{"formula": "rhombohedral W2Nb2O11", "sg": "R-3m, rhombohedral", "xc": "r²SCAN+rVV10", "volume [Å³ per atom]": 15.3}
{"formula": "hexagonal AgYbGe", "sg": "P-62m, hexagonal", "xc": "MACE-MPA-0 (machine-learned potential)", "energy of formation [eV per atom]": -0.51}
{"formula": "trigonal Al5InN3P3", "sg": "P3m1, trigonal", "case": "V_P^× (next to 1 Al and 3 In), 48 atoms per supercell, pure elements as reference", "xc": "PBEsol", "defect formation energy [eV]": -0.67}
{"formula": "tetragonal WNb", "sg": "P4/nmm, tetragonal", "case": "V_W^×, 32-atom simulation cell", "xc": "HSE06", "density of states within about 0.4 eV of the Fermi level [states/eV per atom]": 0.617}
{"formula": "orthorhombic Zn4Mg3O7", "sg": "Imm2, orthorhombic", "case": "V_Zn^× (site 2 of 2), 28 atoms per supercell, pure elements as reference", "xc": "r2SCAN", "defect formation energy [eV]": 6.35}
{"formula": "Cd3Zn3S2Te2Se2", "sg": "Pm", "xc": "PET-OMAD-S (machine-learned potential)", "shear modulus (Hill average) [GPa]": 19.53, "Young's modulus (Hill average) [GPa]": 52.25, "highest zone-centre vibration of the computed cell [cm⁻¹]": 303.2, "energy of mixing from Cd3Zn3S2Se4 and Cd3Zn3S2Te4 in the Pm structure [meV/atom]": 0.309, "Poisson's ratio (Hill average)": 0.338, "longitudinal speed of sound in a polycrystal [km/s]": 3.834}
{"formula": "monoclinic Zn4LuY3P4O4", "sg": "Pm, monoclinic", "xc": "MACE-MPA-0+D3(BJ) (machine-learned potential)", "shear modulus (Hill average) [GPa]": 52.87, "Young's modulus (Hill average) [GPa]": 135.9, "highest zone-centre vibration of the computed cell [cm⁻¹]": 451.5, "energy of mixing from LuZnPO and YZnPO in the R-3m structure [meV/atom]": -3.113, "Poisson's ratio (Hill average)": 0.285, "longitudinal speed of sound in a polycrystal [km/s]": 5.548}
{"formula": "orthorhombic ZnSrO2(010)", "sg": "Pnma, orthorhombic", "case": "film thickness 6.6 Å", "xc": "HSE12", "ionization potential [eV]": 6.14}